Compound; Symmetry; Case; Functional; Result
3R-copper indium oxide; -; S on the O site, on 1 of 14 sublattice sites; r²SCAN; energy of substitution 2.41 eV
Pb5SSe3Te; Cm; -; r²SCAN; calculated Eg 0.76 eV